DFT results

AuAl (P4/nmm), (001) surface, 10.5 Å film | r²SCAN+SOC | surface energy: 1.0 J/m^2
W2TiSiC4(11-20) (P3m1), 8.0 Å film | HSE06 hybrid DFT (remark: doubtful: it includes the strain energy of another functional's geometry) | surface energy: 1.9 J/m^2
calcium titanium fluoride CaTiF6 (Fm-3m), (001)-oriented surface, 4.1 Å film | PET-MAD-S 1.6 (machine-learned potential) | surface energy: 0.4 J/m^2
vanadium cobalt nickel silicide V3CoNi2Si3 (P3m1), (11-20)-oriented surface, 5.6 Å film | DFT-LDA (remark: doubtful: it includes the strain energy of another functional's geometry) | surface energy: 1.9 J/m^2